Within HSE06+SOC, mobile holes (h⁺) in monazite-type LaAsO4 is found to have a maximum power factor divided by relaxation time at 300 K of 6.2 ×10¹⁰ W/(m K² s), a maximum power factor divided by relaxation time at 600 K of 10 ×10¹⁰ W/(m K² s) and a maximum power factor divided by relaxation time at 900 K of 13 ×10¹⁰ W/(m K² s).

Within HSE06+SOC, CB electrons in monoclinic Y4Te2SeS4 (#12) is found to have a maximum power factor divided by relaxation time at 300 K of 33 ×10¹⁰ W/(m K² s), a maximum power factor divided by relaxation time at 600 K of 59 ×10¹⁰ W/(m K² s) and a maximum power factor divided by relaxation time at 900 K of 72 ×10¹⁰ W/(m K² s).

Within r2SCAN+SOC, electrons in ScInS3 (P21/m) is found to have a maximum power factor divided by relaxation time at 300 K of 14 ×10¹⁰ W/(m K² s), a maximum power factor divided by relaxation time at 600 K of 34 ×10¹⁰ W/(m K² s) and a maximum power factor divided by relaxation time at 900 K of 48 ×10¹⁰ W/(m K² s).

Within HSE06+SOC, mobile holes (h⁺) in triclinic Ti6BaO13 (#2) is found to have a maximum power factor divided by relaxation time at 300 K of 5.3 ×10¹⁰ W/(m K² s), a maximum power factor divided by relaxation time at 600 K of 9.3 ×10¹⁰ W/(m K² s) and a maximum power factor divided by relaxation time at 900 K of 11 ×10¹⁰ W/(m K² s).

CB electrons in tetragonal GaPt2Hf2Sb (#122) was studied in r2SCAN+SOC (remark: The undoped crystal's own electrons and holes change the coefficient by 10 μV/K or more up to 10¹⁸ per cm³ at 900 K, and the second set's often at heavier doping and lower temperature too. Those values hang on the gap, and on giving electrons and holes the same relaxation time. HSE06 gives these bands a gap of 1.20 eV), where its maximum power factor divided by relaxation time at 300 K equals 12 ×10¹⁰ W/(m K² s), its maximum power factor divided by relaxation time at 600 K equals 30 ×10¹⁰ W/(m K² s) and its maximum power factor divided by relaxation time at 900 K equals 51 ×10¹⁰ W/(m K² s).

Mobile holes (h⁺) in alpha-quartz-type GaAsO4 was studied in HSE06+SOC (remark: The holes are so heavy that they may hop rather than move in bands, which the calculation assumes), where its maximum power factor divided by relaxation time at 300 K equals 14 ×10¹⁰ W/(m K² s), its maximum power factor divided by relaxation time at 600 K equals 12 ×10¹⁰ W/(m K² s) and its maximum power factor divided by relaxation time at 900 K equals 11 ×10¹⁰ W/(m K² s).

Mobile holes (h⁺) in rhombohedral CdBa2B6O12 (#148) was studied in r2SCAN+SOC, where its maximum power factor divided by relaxation time at 300 K equals 16 ×10¹⁰ W/(m K² s), its maximum power factor divided by relaxation time at 600 K equals 21 ×10¹⁰ W/(m K² s) and its maximum power factor divided by relaxation time at 900 K equals 24 ×10¹⁰ W/(m K² s).

Within r2SCAN+SOC, mobile holes (h⁺) in monoclinic Bi3AsTe3 (#11) (remark: The undoped crystal's own electrons and holes change the coefficient by 10 μV/K or more up to 10²⁰ per cm³ at 300 K, up to 10²¹ at 600 K and up to 10²¹ at 900 K, and the second set's often at heavier doping and lower temperature too. Those values, of which some even have their sign reversed, hang on the overlap, and on giving electrons and holes the same relaxation time. r2SCAN can close a real gap. HSE06 gives these bands no gap) is found to have a maximum power factor divided by relaxation time at 300 K of 6.7 ×10¹⁰ W/(m K² s), a maximum power factor divided by relaxation time at 600 K of 14 ×10¹⁰ W/(m K² s) and a maximum power factor divided by relaxation time at 900 K of 5.5 ×10¹⁰ W/(m K² s).